Calculated properties

crystal  space group  system  theory  result
disodium hexatitanate  #12  -  PBEsol+DMFT  maximum PM-phase persistent d-shell moment 0.000 μ_B; max. instantaneous d moment 1.185 μ_B
BaCuP2O7  #2  K_Ba, substitution level 1/4  r2SCAN meta-GGA  net spin magnetisation per cell 3 μ_B; highest spin magnetic moment among all atomic sites 0.620 μ_B
Hf3Cu  P4/mmm  (110) surface, 6.6 Å film  DFT (PBEsol)  density of states N(E) averaged over approximately E_F ± 0.2 eV 1.413 states/eV per atom
LaNiGa3  #107  Ba_La, substitution level 1/5  r2SCAN meta-GGA  density of states N(E) averaged over approximately E_F ± 0.4 eV 0.488 states/eV per atom